Calculated properties

formula, case, theory, remark, barrier height ΔE‡ [eV], "reverse activation barrier Ea,r with respect to the adsorbed products [eV]"
(101) surface of α-cristobalite SiO2 with 4.9 Q³ silanols per nm², "reaction O-Al(iBu)2* → O-AlH(iBu)* + Me2C=CH2 (β-hydride elimination; following O-H* + Al(iBu)3 → O-Al(iBu)2* + isobutane; the grafted Al is bonded to one O and one OH of the surface), cell area 1.63 nm²", rev-vdW-DF2//r²SCAN+rVV10, not checked against measurements; a higher saddle may lie on the way, 1.62, 0.53